[r²SCAN+rVV10] rhombohedral VMo2CrO6 (space group No. 146), at 2 GPa: average DOS within approximately ±0.2 eV of the Fermi level = 0.431 states/eV per atom
[optB88-vdW] SrAuCuSi2 (space group I-4m2): average DOS within approximately ±0.2 eV of the Fermi level = 0.317 states/eV per atom
[hybrid DFT (HSE06)] cubic Mo6PtIr (space group No. 200): average DOS within approximately ±0.2 eV of the Fermi level = 0.896 states/eV per atom
[TM] trigonal Nb4Ti3Mo2 (space group No. 164): average DOS within approximately ±0.2 eV of the Fermi level = 1.417 states/eV per atom
[DFT (LDA)] tetragonal ZrVRu2 (space group No. 123): average DOS within approximately ±0.2 eV of the Fermi level = 1.252 states/eV per atom, mean magnitude of the group velocity on the Fermi surface = 2.810 10⁵ m/s, maximum spin magnetic moment on a single atom = 0.000 μ_B, spin polarisation of the electronic states near the Fermi level = 24.81 %
[DFT (LDA)] orthorhombic V6Zn2C (space group No. 71), on the lattice of V6Al2C: average DOS within approximately ±0.2 eV of the Fermi level = 0.713 states/eV per atom
[rev-vdW-DF2] Ti2Pt (space group I4/mmm): average DOS within approximately ±0.2 eV of the Fermi level = 0.609 states/eV per atom, mean magnitude of the group velocity on the Fermi surface = 4.635 10⁵ m/s, G_Hill = 73.76 GPa, aggregate Young's modulus Y (VRH) = 193.2 GPa, elastic constant C11 = 242.5 GPa, elastic constant C12 = 144.5 GPa
[DFT (LDA)] CV2 (space group P-3m1): average DOS within approximately ±0.2 eV of the Fermi level = 0.574 states/eV per atom, mean magnitude of the group velocity on the Fermi surface = 2.232 10⁵ m/s
[hybrid DFT (HSE06)] hexagonal VFeSb (space group No. 194), +1.5% uniaxial strain along [1-100]: average DOS within approximately ±0.2 eV of the Fermi level = 0.446 states/eV per atom
[r²SCAN+D3(BJ)] trigonal CdGeSeTe (space group No. 156): average DOS within approximately ±0.2 eV of the Fermi level = 0.322 states/eV per atom
[BLYP] hexagonal HfZrNi4Al2 (space group No. 187): average DOS within approximately ±0.2 eV of the Fermi level = 0.704 states/eV per atom
[hybrid DFT (HSE06)] hexagonal ScTi5 (space group No. 189), on the lattice of ScHf5: average DOS within approximately ±0.2 eV of the Fermi level = 0.827 states/eV per atom
[MGGAC] Hf2ZnCd (space group P4/mmm) (remark: doubtful: the average over energy may be far from the value at the Fermi level itself, and can even change the other way): average DOS within approximately ±0.2 eV of the Fermi level = 0.764 states/eV per atom
[r²SCAN+D3(BJ)] trigonal ordered PtSe1.5Te0.5 (space group No. 156), +1% uniaxial strain along [1-100]: average DOS within approximately ±0.2 eV of the Fermi level = 0.260 states/eV per atom, energy relative to the unstrained structure = 0.795 meV atom⁻¹, longitudinal stress in uniaxial tension (+) or compression (−) = 1.203 GPa
[hybrid DFT (HSE06)] tetragonal ordered Ir2Ge0.5Si0.5 (space group No. 123), on the lattice of Ni4GeSi: average DOS within approximately ±0.2 eV of the Fermi level = 0.435 states/eV per atom
[hybrid DFT (HSE06)] Sc2Co (space group I4/mcm): average DOS within approximately ±0.2 eV of the Fermi level = 0.825 states/eV per atom
[optB88-vdW] cubic Mo7Ir (space group No. 200) (remark: doubtful): average DOS within approximately ±0.2 eV of the Fermi level = 0.750 states/eV per atom
[DFT (r2SCAN)] Pt5Au (space group P-62m): average DOS within approximately ±0.2 eV of the Fermi level = 1.643 states/eV per atom, orientationally averaged unscreened plasma frequency = 5.688 eV, bare c-axis plasma frequency ωp,c = 5.169 eV, mean ρ0 × λ over crystal directions = 5.905 10⁻¹⁶ Ω m², (ρλ)_ab = 5.531 10⁻¹⁶ Ω m², ρ0λ along c = 6.827 10⁻¹⁶ Ω m²
[HISS] orthorhombic Ca2Au4ZnGaIn2 (space group No. 21), on the lattice of Ba2Au4ZnGaIn2: average DOS within approximately ±0.2 eV of the Fermi level = 0.439 states/eV per atom
[hybrid DFT (HSE06)] hexagonal Sc4SnC2Se (space group No. 187): average DOS within approximately ±0.2 eV of the Fermi level = 0.172 states/eV per atom
[DFT (r2SCAN)] Heusler HfPd2In: average DOS within approximately ±0.2 eV of the Fermi level = 0.552 states/eV per atom, mean magnitude of the group velocity on the Fermi surface = 4.877 10⁵ m/s
[DFT (r2SCAN)] orthorhombic PrIrPt (space group No. 74), -1% uniaxial strain along [100] (remark: doubtful: the cell isn't fully relaxed): average DOS within approximately ±0.2 eV of the Fermi level = 0.880 states/eV per atom, spin polarisation of the electronic states near the Fermi level = 35.88 %, maximum spin magnetic moment on a single atom = 1.990 μ_B, energy relative to the unstrained structure = 3.949 meV atom⁻¹, longitudinal stress in uniaxial tension (+) or compression (−) = -3.850 GPa
[DFT (r2SCAN)] orthorhombic MgMn2NAs (space group No. 63) (remark: doubtful: a missing or small moment may come from starting with too little spin, or none): average DOS within approximately ±0.2 eV of the Fermi level = 0.782 states/eV per atom, G_Hill = 77.65 GPa, aggregate Young's modulus Y (VRH) = 202.0 GPa
[DFT-PBEsol] La3C (space group R-3m): average DOS within approximately ±0.2 eV of the Fermi level = 1.266 states/eV per atom, mean magnitude of the group velocity on the Fermi surface = 2.624 10⁵ m/s, G_Hill = 11.96 GPa, aggregate Young's modulus Y (VRH) = 31.50 GPa, elastic constant C11 = 75.65 GPa, elastic constant C12 = 30.21 GPa
[DFT-PBEsol] tetragonal Sc2MnAuC (space group No. 123) (remark: not the ground state; doubtful: the cells may be in different spin or electronic states, so their differences needn't come from the stated change): average DOS within approximately ±0.2 eV of the Fermi level = 0.863 states/eV per atom, maximum spin magnetic moment on a single atom = 1.553 μ_B
[DFT-PBEsol] cubic HfAuAgZn (space group No. 216): average DOS within approximately ±0.2 eV of the Fermi level = 0.359 states/eV per atom, mean magnitude of the group velocity on the Fermi surface = 6.347 10⁵ m/s, G_Hill = 23.71 GPa, aggregate Young's modulus Y (VRH) = 67.46 GPa, elastic constant C11 = 151.6 GPa, elastic constant C12 = 142.1 GPa
[hybrid DFT (HSE06)] hexagonal PdZn3 (space group No. 194): average DOS within approximately ±0.2 eV of the Fermi level = 0.273 states/eV per atom
[hybrid DFT (HSE06)] rhombohedral La2IrTe (space group No. 166): average DOS within approximately ±0.2 eV of the Fermi level = 0.598 states/eV per atom, mean magnitude of the group velocity on the Fermi surface = 4.406 10⁵ m/s, G_Hill = 30.56 GPa, aggregate Young's modulus Y (VRH) = 79.57 GPa, elastic constant C11 = 107.3 GPa, elastic constant C12 = 43.46 GPa
[DFT-PBEsol] tetragonal ZrNbSb (space group No. 139), +2% biaxial strain in the (100) plane, other dimensions held: average DOS within approximately ±0.2 eV of the Fermi level = 0.601 states/eV per atom, energy relative to the unstrained structure = 15.30 meV atom⁻¹, mean in-plane stress (negative in compression) = 5.620 GPa
[DFT (LDA)] HfZr2MoN4 (space group P-6m2): average DOS within approximately ±0.2 eV of the Fermi level = 0.504 states/eV per atom
[DFT (r2SCAN)] tetragonal MgAu5Al (space group No. 123): average DOS within approximately ±0.2 eV of the Fermi level = 0.271 states/eV per atom
[DFT-PBEsol] tetragonal ZrPd (space group No. 129), on the lattice of TaPd: average DOS within approximately ±0.2 eV of the Fermi level = 0.778 states/eV per atom